AM05 gives a (010) slab of PbSi$_{2}$Ge$_{3}$ (Imm2) (slab thickness = 18.4 Å) a density of states within about 0.2 eV of the Fermi level of 0.169 states/eV per atom.
DFT (PBEsol) predicts that a (111) slab of Te (tellurium) (Pm$\bar{3}$m) (slab thickness = 3.6 Å) has a surface energy of 0.56 J/m².
PET-MAD-S 1.6+D3(BJ) (machine-learned potential) predicts that a neutral H interstitial defect (H$_{\mathrm{i}}$) in TaNbP$_{2}$ (Cm) (24-atom host supercell, chemical potentials taken from the elemental phases) has a formation energy of 0.08 eV.
MACE-MPA-0 (machine-learned potential) predicts that Zr$_{4}$C$_{3}$N (Pm$\bar{3}$m) has a bulk modulus of 269 GPa.
PBE+D3(BJ) predicts that SiGe$_{3}$C$_{2}$O$_{4}$ (C2) has a volume of 11.8 Å³ per atom.
DFT (PBE) predicts that In$_{2}$Ga$_{2}$AlP$_{5}$ (R3m) has a hole mass (harmonic mean over directions) of 0.229 m_e, a shear modulus (Hill average) of 39.92 GPa, a Young's modulus (Hill average) of 100.4 GPa, an elastic constant C11 of 128.1 GPa and an elastic constant C12 of 41.64 GPa.
DFT-LDA predicts that the (100) surface of ZrTiO4 (C2/m) (18.2 Å film) has an ionization potential of 7.42 eV.
PET-MAD-S 1.6 (machine-learned potential) gives Sn$_{2}$AuAg$_{4}$In$_{5}$ (Cm) an elastic Debye temperature of 148.5 K.